Computed values

Crystal	Symmetry	System	Functional	Remark	Surface energy [J/m²]
In2Sn7	P-31m	(10-10) surface, 19.7 Å film	HSEsol	doubtful: it includes the strain energy of another functional's geometry	0.5
Heusler TiNi2Ga	Fm-3m	(110) surface, 8.2 Å film	PBEsol	-	1.9